First-principles data

| Compound | Symmetry | Case | Theory | Remark | Result | observed |
|---|---|---|---|---|---|---|
| HfZrSeS3 | - | sheet | HSE06@PBE | - | E_vac − E_CBM 4.85 eV | - |
| AuRbSe | Cmcm, no. 63 | neutral Au_Se defect, 24-atom simulation cell, +1.6% equibiaxial strain parallel to (100) | SCAN | doubtful | net μ_spin per cell 1 μB | - |
| Sb2Te3 | R-3m, no. 166 | atomically thin sheet, 1 layer thick | rSCAN | - | ionization energy 5.05 eV | - |
| HfO2 | P4_2/nmc, no. 137 | (100)-oriented surface, film 10.7 angstroms in thickness | DFT-PBE | - | E_vac − E_CBM 1.89 eV | HfO2 (phase not stated): electron affinity 2.5 eV |
| TiHf2N3 | Immm, no. 71 | (001)-oriented surface, film 14.0 angstroms in thickness | rev-vdW-DF2 | - | DOS within ~0.2 eV of E_F 0.501 states/eV per atom | - |
| Bi2Sb2SeS3Te2 | Pm, no. 6 | atomically thin sheet, 2 layers thick | HSE06@PBE | doubtful | E_vac − E_CBM 4.47 eV | - |
| TiOBr | Pmmn, no. 59 | atomically thin sheet, 2 layers thick | r²SCAN+rVV10 | - | electron work function 4.88 eV | - |
| scheelite-type YVO4 | I41/a | (001) surface, 8.3 Å film | DFT-PBEsol | - | surface energy per unit area 0.77 J/m² | - |